First-principles data

1. monoclinic Cs2PNO6 [Pm], (100) in-plane biaxial strain of +2%: GGA-PBEsol average electron effective mass 1.00 mₑ
2. monoclinic In2Sc3N5 [C2/m]: GGA-PBEsol average electron effective mass 0.54 mₑ
3. pyrophanite (MnTiO3): GGA-PBEsol (remark: doubtful) average electron effective mass 2.27 mₑ
4. CuTaO3 [R-3c]: LDA average electron effective mass 0.55 mₑ
5. cinnabar-type HgTe, (0001) plane strained biaxially by +2%, remaining dimensions unchanged: r²SCAN average electron effective mass 0.47 mₑ; vs experiment: unstrained HgTe (zincblende, F-43m): electron mass = 0.028 m_e
6. monoclinic HfSn2GeO8 [Cm]: GGA-PBE average electron effective mass 0.32 mₑ
7. monoclinic Mg3Zn5S8 [Pm]: r²SCAN average electron effective mass 0.23 mₑ
8. ZB InP: GGA-PBE average electron effective mass 0.04 mₑ; vs experiment: electron mass = 0.075 m_e (zincblende, 298 K)
9. tetragonal Pb2CrMoO8 [I-4m2], fixed Ca2CrMoO8 cell: GGA-PBE (remark: doubtful) average electron effective mass 0.88 mₑ
10. hexagonal HfSiC2 [P63mc]: vdW-DF-cx average electron effective mass 0.50 mₑ
11. MgZnO2 [R3m], at 2 GPa: GGA-PBE average electron effective mass 0.24 mₑ
12. orthorhombic CsPbCl2I [Pmmm]: GGA-PBE average electron effective mass 0.67 mₑ